Task: estimate the HSE06+D3 result for ScSb3Se4TeS (Pm).
Answer: density 5.336 g/cm³, mean distance to the nearest neighbour 2.671 Å, lattice constant a 7.025 Å, lattice constant b 3.967 Å, lattice constant c 10.15 Å and β of the conventional cell 103.1 °

Q: What does PBEsol give for Sc4Hf3ZrIr4Co4 (P-43m)?
A: The density is 11.85 g/cm³, the mean distance to the nearest neighbour is 2.736 Å, the lattice constant a is 6.332 Å, the mean distance from Hf to its 8 nearest neighbours is 2.738 Å and the mean distance from Zr to its 8 nearest neighbours is 2.753 Å.

Q: What does r²SCAN give for Y4Po3Te (Pm-3m)?
A: The density is 7.391 g/cm³, the mean distance to the nearest neighbour is 3.147 Å, the lattice constant a is 6.295 Å, the mean distance from Po to its 6 nearest neighbours is 3.147 Å and the mean distance from Te to its 6 nearest neighbours is 3.147 Å.

Q: What does HSE06 give for RbCuMnTeS (C2221) (remark: not the ground state)?
A: The density is 4.521 g/cm³, the mean distance to the nearest neighbour is 2.734 Å, the lattice constant a is 6.079 Å, the lattice constant b is 14.82 Å, the lattice constant c is 5.930 Å and the mean distance from Te to its 4 nearest neighbours is 2.744 Å.